Relaxed structures from a DFT study of these cases, among others:
- the reaction 1/2 H2(g) → H(surface) on initially bare GaAs(110), after adsorbing 1.5 H per nm²
- the reaction H(g) → H(surface) on initially bare GaAs(110), after adsorbing 1.5 H per nm²
- the removal of one surface atom as GaH(g) on initially bare GaAs(110), after adsorbing 1.5 H per nm²
- the removal of one surface atom as Ga(g) on bare GaAs(110)
- the reaction 1/2 H2(g) → H(surface) on initially bare GaAs(110), after adsorbing 3.0 H per nm²
- the reaction H(g) → H(surface) on initially bare GaAs(110), after adsorbing 3.0 H per nm²
- the removal of one surface atom as GaH(g) on initially bare GaAs(110), after adsorbing 3.0 H per nm²
- the removal of one surface atom as GaH3(g) on initially bare GaAs(110), after adsorbing 3.0 H per nm²

They can include metastable forms and reference structures, such as a clean host or a free molecule. Learned potentials proposed many of the starting structures, and made any amorphous part.

The surface at one coverage (As30Ga30H2), relaxed in r2SCAN+rVV10 with the first 24 atoms held:
62
Lattice="11.9803 0 0 0 11.2952 0 0 0 28" pbc="T T F"
As 1.997 1.584 2
As 5.99 1.583 2.001
As 9.984 1.584 2
As 1.997 7.231 2
As 5.99 7.231 2
As 9.984 7.231 2
Ga 0 0.397 2.671
Ga 3.993 0.396 2.671
Ga 7.987 0.396 2.671
Ga 0 6.044 2.671
Ga 3.993 6.044 2.671
Ga 7.987 6.044 2.671
Ga 1.996 2.787 4.159
Ga 5.99 2.787 4.159
Ga 9.984 2.787 4.159
As 0 4.211 4.239
As 3.993 4.21 4.239
As 7.987 4.21 4.239
Ga 1.997 8.434 4.158
Ga 5.99 8.434 4.159
Ga 9.984 8.434 4.158
As 0 9.858 4.238
As 3.993 9.858 4.238
As 7.987 9.858 4.238
Ga 3.995 0.008 6.23
Ga 11.975 0.005 6.231
As 1.995 1.439 6.238
As 6 1.428 6.225
As 9.977 1.434 6.229
Ga 4.003 5.649 6.225
Ga 7.994 5.64 6.24
As 1.99 7.058 6.202
As 5.996 7.077 6.232
As 9.984 7.077 6.226
Ga 7.99 11.284 6.235
Ga 11.963 5.632 6.252
As 3.999 4.18 8.198
As 7.999 4.224 8.247
Ga 1.983 8.491 8.187
As 8.006 9.843 8.226
As 3.999 9.865 8.228
As 11.954 9.863 8.23
Ga 1.945 2.803 8.309
Ga 6.014 2.782 8.289
Ga 10.012 2.799 8.291
As 11.968 4.266 8.258
Ga 5.997 8.443 8.293
Ga 9.991 8.379 8.324
Ga 3.988 0.421 9.781
Ga 7.992 0.393 9.779
Ga 11.974 0.412 9.796
Ga 4.159 5.969 9.778
Ga 8.023 6.06 9.832
As 1.953 6.939 10.101
Ga 11.782 5.598 10.318
As 1.993 1.593 10.467
As 5.996 1.585 10.45
As 9.976 1.593 10.455
As 9.992 7.25 10.487
As 6.022 7.262 10.486
H 2.149 7.888 11.259
H 11.97 4.692 11.564

The surface at one coverage (As30Ga30H4), relaxed in r2SCAN+rVV10 with the first 24 atoms held:
64
Lattice="11.9803 0 0 0 11.2952 0 0 0 28" pbc="T T F"
As 1.997 1.584 2
As 5.99 1.583 2.001
As 9.984 1.584 2
As 1.997 7.231 2
As 5.99 7.231 2
As 9.984 7.231 2
Ga 0 0.397 2.671
Ga 3.993 0.396 2.671
Ga 7.987 0.396 2.671
Ga 0 6.044 2.671
Ga 3.993 6.044 2.671
Ga 7.987 6.044 2.671
Ga 1.996 2.787 4.159
Ga 5.99 2.787 4.159
Ga 9.984 2.787 4.159
As 0 4.211 4.239
As 3.993 4.21 4.239
As 7.987 4.21 4.239
Ga 1.997 8.434 4.158
Ga 5.99 8.434 4.159
Ga 9.984 8.434 4.158
As 0 9.858 4.238
As 3.993 9.858 4.238
As 7.987 9.858 4.238
Ga 3.999 0 6.231
Ga 11.976 0.02 6.223
As 2.004 1.437 6.232
As 5.994 1.426 6.22
As 9.974 1.438 6.234
Ga 4.009 5.643 6.233
As 1.995 7.055 6.202
As 5.997 7.074 6.228
As 9.978 7.059 6.204
Ga 7.985 11.288 6.234
Ga 7.978 5.624 6.258
Ga 11.973 5.629 6.258
As 4.013 4.183 8.214
Ga 1.991 8.51 8.166
Ga 9.98 8.461 8.207
As 4.02 9.853 8.223
As 7.973 9.85 8.236
As 11.965 9.884 8.229
Ga 1.969 2.794 8.301
Ga 6.042 2.785 8.276
Ga 9.961 2.808 8.299
As 11.97 4.228 8.252
As 7.984 4.262 8.265
Ga 6 8.381 8.319
Ga 3.997 0.41 9.77
Ga 7.986 0.407 9.79
Ga 11.971 0.437 9.791
Ga 4.188 5.968 9.81
As 9.949 6.949 10.118
As 1.981 6.961 10.083
Ga 11.938 5.53 10.318
Ga 7.846 5.621 10.321
As 5.988 1.592 10.448
As 2.004 1.589 10.462
As 9.973 1.598 10.469
As 6.03 7.263 10.507
H 2.128 7.877 11.274
H 9.996 7.878 11.308
H 0.026 4.714 11.63
H 7.968 4.695 11.562

The surface at one coverage (As30Ga30H6), relaxed in r2SCAN+rVV10 with the first 24 atoms held:
66
Lattice="11.9803 0 0 0 11.2952 0 0 0 28" pbc="T T F"
As 1.997 1.584 2
As 5.99 1.583 2.001
As 9.984 1.584 2
As 1.997 7.231 2
As 5.99 7.231 2
As 9.984 7.231 2
Ga 0 0.397 2.671
Ga 3.993 0.396 2.671
Ga 7.987 0.396 2.671
Ga 0 6.044 2.671
Ga 3.993 6.044 2.671
Ga 7.987 6.044 2.671
Ga 1.996 2.787 4.159
Ga 5.99 2.787 4.159
Ga 9.984 2.787 4.159
As 0 4.211 4.239
As 3.993 4.21 4.239
As 7.987 4.21 4.239
Ga 1.997 8.434 4.158
Ga 5.99 8.434 4.159
Ga 9.984 8.434 4.158
As 0 9.858 4.238
As 3.993 9.858 4.238
As 7.987 9.858 4.238
Ga 0 0.009 6.224
Ga 3.993 0.009 6.224
Ga 7.987 0.009 6.224
As 1.997 1.433 6.227
As 5.99 1.433 6.227
As 9.984 1.433 6.227
As 1.997 7.054 6.202
As 5.99 7.053 6.202
As 9.984 7.054 6.202
Ga 0 5.621 6.263
Ga 3.994 5.621 6.263
Ga 7.987 5.621 6.263
Ga 1.997 8.47 8.19
Ga 5.991 8.47 8.19
Ga 9.984 8.47 8.19
As 0.001 9.872 8.229
As 3.994 9.872 8.229
As 7.987 9.872 8.229
Ga 1.997 2.795 8.288
Ga 5.991 2.795 8.288
Ga 9.984 2.795 8.288
As 0.001 4.222 8.255
As 3.994 4.222 8.254
As 7.988 4.222 8.254
Ga 0 0.429 9.784
Ga 3.993 0.429 9.784
Ga 7.987 0.429 9.784
As 1.998 6.96 10.105
As 5.991 6.96 10.105
As 9.984 6.96 10.105
Ga 0.001 5.544 10.315
Ga 3.994 5.544 10.315
Ga 7.988 5.544 10.315
As 1.997 1.595 10.464
As 5.99 1.595 10.464
As 9.984 1.595 10.463
H 1.998 7.868 11.311
H 5.991 7.868 11.311
H 9.984 7.868 11.311
H 0 4.709 11.618
H 3.994 4.709 11.618
H 7.987 4.709 11.618

The surface at one coverage (As30Ga30H8), relaxed in r2SCAN+rVV10 with the first 24 atoms held:
68
Lattice="11.9803 0 0 0 11.2952 0 0 0 28" pbc="T T F"
As 1.997 1.584 2
As 5.99 1.583 2.001
As 9.984 1.584 2
As 1.997 7.231 2
As 5.99 7.231 2
As 9.984 7.231 2
Ga 0 0.397 2.671
Ga 3.993 0.396 2.671
Ga 7.987 0.396 2.671
Ga 0 6.044 2.671
Ga 3.993 6.044 2.671
Ga 7.987 6.044 2.671
Ga 1.996 2.787 4.159
Ga 5.99 2.787 4.159
Ga 9.984 2.787 4.159
As 0 4.211 4.239
As 3.993 4.21 4.239
As 7.987 4.21 4.239
Ga 1.997 8.434 4.158
Ga 5.99 8.434 4.159
Ga 9.984 8.434 4.158
As 0 9.858 4.238
As 3.993 9.858 4.238
As 7.987 9.858 4.238
Ga 4.012 0 6.238
Ga 11.969 0.011 6.219
As 2.002 1.412 6.198
As 5.993 1.432 6.223
As 9.976 1.43 6.23
As 9.974 7.05 6.199
As 1.998 7.06 6.209
As 5.998 7.055 6.203
Ga 7.98 11.294 6.236
Ga 4 5.628 6.259
Ga 7.984 5.609 6.269
Ga 11.978 5.631 6.261
Ga 2.014 2.846 8.176
Ga 2.051 8.486 8.195
Ga 5.958 8.475 8.187
Ga 9.961 8.462 8.184
As 11.975 9.841 8.205
As 4.007 9.926 8.246
Ga 5.984 2.736 8.314
Ga 9.979 2.801 8.283
As -0.001 4.226 8.252
As 4.02 4.224 8.251
As 7.969 4.205 8.258
As 7.973 9.877 8.255
Ga 7.949 0.437 9.827
Ga 11.817 0.35 9.776
As 2.044 1.298 10.102
As 2.006 6.973 10.105
As 5.987 6.959 10.106
As 9.979 6.952 10.102
Ga 3.992 5.547 10.314
Ga 7.98 5.536 10.312
Ga 0.011 5.561 10.307
Ga 4.186 11.258 10.309
As 5.976 1.603 10.49
As 9.95 1.622 10.492
H 1.855 2.244 11.263
H 2.014 7.871 11.319
H 5.98 7.861 11.316
H 9.982 7.864 11.306
H 4.011 10.308 11.533
H 0.026 4.71 11.603
H 3.966 4.69 11.604
H 7.989 4.708 11.619

The surface at one coverage (As30Ga30H12), relaxed in r2SCAN+rVV10 with the first 24 atoms held:
72
Lattice="11.9803 0 0 0 11.2952 0 0 0 28" pbc="T T F"
As 1.997 1.584 2
As 5.99 1.583 2.001
As 9.984 1.584 2
As 1.997 7.231 2
As 5.99 7.231 2
As 9.984 7.231 2
Ga 0 0.397 2.671
Ga 3.993 0.396 2.671
Ga 7.987 0.396 2.671
Ga 0 6.044 2.671
Ga 3.993 6.044 2.671
Ga 7.987 6.044 2.671
Ga 1.996 2.787 4.159
Ga 5.99 2.787 4.159
Ga 9.984 2.787 4.159
As 0 4.211 4.239
As 3.993 4.21 4.239
As 7.987 4.21 4.239
Ga 1.997 8.434 4.158
Ga 5.99 8.434 4.159
Ga 9.984 8.434 4.158
As 0 9.858 4.238
As 3.993 9.858 4.238
As 7.987 9.858 4.238
As 1.996 1.407 6.2
As 5.99 1.407 6.2
As 9.983 1.407 6.2
As 1.997 7.055 6.2
As 5.99 7.054 6.2
As 9.983 7.055 6.2
Ga 0 5.632 6.255
Ga 3.993 5.631 6.254
Ga 7.987 5.631 6.254
Ga 0 11.279 6.254
Ga 3.993 11.279 6.254
Ga 7.987 11.279 6.254
Ga 1.997 2.823 8.185
Ga 5.99 2.823 8.185
Ga 9.984 2.823 8.185
As 0 4.229 8.25
As 3.993 4.229 8.25
As 7.987 4.229 8.25
Ga 1.997 8.47 8.185
Ga 5.99 8.47 8.185
Ga 9.984 8.47 8.185
As 0 9.877 8.25
As 3.994 9.877 8.25
As 7.987 9.877 8.25
As 1.997 1.313 10.111
As 5.99 1.313 10.111
As 9.984 1.313 10.111
As 1.997 6.96 10.111
As 5.99 6.96 10.111
As 9.984 6.96 10.111
Ga 0 5.554 10.314
Ga 3.993 5.553 10.314
Ga 7.987 5.553 10.314
Ga 0 11.201 10.314
Ga 3.993 11.201 10.314
Ga 7.987 11.201 10.314
H 1.997 2.212 11.322
H 5.99 2.212 11.322
H 9.984 2.212 11.322
H 1.997 7.86 11.322
H 5.99 7.859 11.322
H 9.984 7.86 11.322
H 0 4.673 11.593
H 3.993 4.673 11.592
H 7.987 4.673 11.592
H 0 10.32 11.592
H 3.994 10.32 11.592
H 7.987 10.32 11.592

The surface at one coverage (As30Ga30H16), relaxed in r2SCAN+rVV10 with the first 24 atoms held:
76
Lattice="11.9803 0 0 0 11.2952 0 0 0 28" pbc="T T F"
As 1.997 1.584 2
As 5.99 1.583 2.001
As 9.984 1.584 2
As 1.997 7.231 2
As 5.99 7.231 2
As 9.984 7.231 2
Ga 0 0.397 2.671
Ga 3.993 0.396 2.671
Ga 7.987 0.396 2.671
Ga 0 6.044 2.671
Ga 3.993 6.044 2.671
Ga 7.987 6.044 2.671
Ga 1.996 2.787 4.159
Ga 5.99 2.787 4.159
Ga 9.984 2.787 4.159
As 0 4.211 4.239
As 3.993 4.21 4.239
As 7.987 4.21 4.239
Ga 1.997 8.434 4.158
Ga 5.99 8.434 4.159
Ga 9.984 8.434 4.158
As 0 9.858 4.238
As 3.993 9.858 4.238
As 7.987 9.858 4.238
Ga 3.993 0.018 6.217
As 1.982 1.405 6.205
As 6.004 1.405 6.205
As 9.983 1.421 6.212
Ga 3.993 5.666 6.217
As 1.982 7.052 6.205
As 6.004 7.052 6.205
As 9.983 7.068 6.212
Ga 7.998 5.624 6.258
Ga 11.969 5.624 6.258
Ga 7.998 11.271 6.258
Ga 11.969 11.271 6.258
As 3.993 4.118 8.096
As 3.993 9.766 8.096
Ga 1.948 2.77 8.223
Ga 6.039 2.77 8.223
Ga 9.984 2.836 8.214
Ga 1.948 8.418 8.223
Ga 6.039 8.417 8.223
Ga 9.984 8.483 8.214
As 0.006 4.243 8.264
As 7.981 4.243 8.264
As 0.006 9.891 8.264
As 7.981 9.891 8.264
H 3.993 4.958 9.348
H 3.993 10.606 9.348
As 9.983 1.302 10.116
As 9.983 6.95 10.116
As 1.963 1.468 10.289
As 6.023 1.467 10.288
Ga 0.038 5.583 10.329
Ga 7.948 5.583 10.329
As 1.963 7.115 10.289
As 6.023 7.115 10.288
Ga 0.039 11.231 10.329
Ga 7.948 11.231 10.329
H 1.413 2.555 11.181
H 6.574 2.554 11.181
H 1.413 8.203 11.181
H 6.574 8.202 11.18
H 9.983 2.211 11.321
H 9.983 7.859 11.321
Ga 3.993 0.764 11.596
H 0 4.676 11.589
H 7.987 4.676 11.589
H 3.993 4.86 11.59
Ga 3.993 6.412 11.596
H 0 10.323 11.589
H 7.987 10.323 11.589
H 3.993 10.507 11.589
H 3.993 1.649 12.861
H 3.993 7.297 12.861

A gas (GaH2, net moment 1 μB), relaxed in r2SCAN+rVV10:
3
GaH2
Ga 0.025 -0.101 -0.508
H 1.335 -0.156 0.361
H -1.36 0.258 0.147

The surface at one coverage (As30Ga30H18), relaxed in r2SCAN+rVV10 with the first 24 atoms held:
78
Lattice="11.9803 0 0 0 11.2952 0 0 0 28" pbc="T T F"
As 1.997 1.584 2
As 5.99 1.583 2.001
As 9.984 1.584 2
As 1.997 7.231 2
As 5.99 7.231 2
As 9.984 7.231 2
Ga 0 0.397 2.671
Ga 3.993 0.396 2.671
Ga 7.987 0.396 2.671
Ga 0 6.044 2.671
Ga 3.993 6.044 2.671
Ga 7.987 6.044 2.671
Ga 1.996 2.787 4.159
Ga 5.99 2.787 4.159
Ga 9.984 2.787 4.159
As 0 4.211 4.239
As 3.993 4.21 4.239
As 7.987 4.21 4.239
Ga 1.997 8.434 4.158
Ga 5.99 8.434 4.159
Ga 9.984 8.434 4.158
As 0 9.858 4.238
As 3.993 9.858 4.238
As 7.987 9.858 4.238
Ga 0.018 0.03 6.208
As 2.01 1.431 6.198
As 5.985 1.407 6.204
As 9.981 1.409 6.216
Ga 11.978 5.639 6.248
As 2.006 7.045 6.193
As 5.99 7.053 6.206
As 9.972 7.05 6.2
Ga 3.999 5.614 6.264
Ga 7.976 5.616 6.265
Ga 3.986 11.278 6.265
Ga 7.981 11.28 6.255
As 0.016 9.79 8.11
Ga 1.979 2.761 8.245
Ga 5.963 2.793 8.214
Ga 10.015 2.837 8.194
As 0.022 4.235 8.225
As 3.967 4.199 8.249
Ga 2.069 8.444 8.181
Ga 5.975 8.487 8.183
Ga 9.932 8.464 8.183
As 7.978 4.197 8.259
As 3.998 9.908 8.29
As 7.978 9.903 8.265
H 0.044 10.651 9.346
H 1.898 1.823 9.479
As 5.921 1.279 10.143
As 2.002 6.949 10.116
As 5.991 6.957 10.098
As 9.969 6.964 10.107
As 9.863 1.548 10.307
Ga 4.007 5.54 10.294
Ga 7.973 5.547 10.302
Ga 11.967 5.564 10.271
Ga 7.971 11.252 10.321
Ga 4.09 10.945 10.543
H 2.74 0.322 10.908
H 9.215 2.623 11.148
H 6.005 2.205 11.333
H 5.995 7.833 11.324
H 2.003 7.858 11.321
H 9.97 7.859 11.322
H 4.705 9.866 11.484
H 0.137 10.645 11.545
H 2.228 2.938 11.6
H 4.001 4.679 11.592
H 7.983 4.706 11.608
H 11.936 4.688 11.56
H 8.027 10.335 11.578
Ga 11.358 0.613 12.004
As 1.325 2.204 12.539
H 10.651 0.766 13.373
H 2.364 1.518 13.379
H 0.996 3.321 13.486

The surface at one coverage (As30Ga30H24), relaxed in r2SCAN+rVV10 with the first 24 atoms held:
84
Lattice="11.9803 0 0 0 11.2952 0 0 0 28" pbc="T T F"
As 1.997 1.584 2
As 5.99 1.583 2.001
As 9.984 1.584 2
As 1.997 7.231 2
As 5.99 7.231 2
As 9.984 7.231 2
Ga 0 0.397 2.671
Ga 3.993 0.396 2.671
Ga 7.987 0.396 2.671
Ga 0 6.044 2.671
Ga 3.993 6.044 2.671
Ga 7.987 6.044 2.671
Ga 1.996 2.787 4.159
Ga 5.99 2.787 4.159
Ga 9.984 2.787 4.159
As 0 4.211 4.239
As 3.993 4.21 4.239
As 7.987 4.21 4.239
Ga 1.997 8.434 4.158
Ga 5.99 8.434 4.159
Ga 9.984 8.434 4.158
As 0 9.858 4.238
As 3.993 9.858 4.238
As 7.987 9.858 4.238
Ga 3.97 0.015 6.224
As 1.982 1.431 6.22
As 5.994 1.395 6.195
As 9.988 1.4 6.206
Ga 7.987 5.633 6.247
Ga 3.991 5.685 6.204
As 1.981 7.065 6.194
As 6 7.07 6.221
As 9.983 7.053 6.201
Ga 11.979 5.629 6.254
Ga 0.01 11.264 6.279
Ga 7.997 11.268 6.261
Ga 6.02 2.881 8.114
As 3.958 4.174 8.111
As 4.005 9.76 8.105
Ga 9.976 2.804 8.203
As 0.011 4.192 8.242
Ga 1.96 8.4 8.23
Ga 10.019 8.483 8.179
As 7.982 9.846 8.242
Ga 1.976 2.732 8.296
As 8.003 4.262 8.263
Ga 6.046 8.349 8.316
As 0.024 9.879 8.29
H 4.026 5.043 9.342
H 3.933 10.655 9.322
H 2.058 7.469 9.482
H 2.083 1.87 9.578
As 10.034 1.264 10.122
As 9.896 6.957 10.1
As 6.201 1.506 10.157
Ga 11.807 5.483 10.281
Ga 7.826 5.63 10.318
Ga 8.059 11.141 10.299
As 5.838 7.038 10.35
Ga 11.881 10.935 10.53
H 4.859 0.971 10.582
H 1.258 0.264 10.935
H 1.107 6.01 10.963
H 3.437 9.12 11.085
H 6.536 8.112 11.179
H 9.871 2.145 11.339
H 6.4 2.49 11.278
H 9.98 7.845 11.316
H 11.17 4.323 11.371
H 7.99 4.678 11.546
H 3.401 4.979 11.45
H 11.226 9.859 11.462
H 7.945 10.33 11.615
H 1.304 8.626 11.815
As 2.736 8.278 12.103
H 0.577 2.447 12.503
Ga 3.371 5.888 12.683
Ga 11.623 3.625 12.841
H 2.935 9.159 13.309
H 10.313 3.592 13.654
As 1.133 5.416 13.731
H 4.44 6.121 13.769
H 0.334 6.69 13.799
H 1.282 5.233 15.22
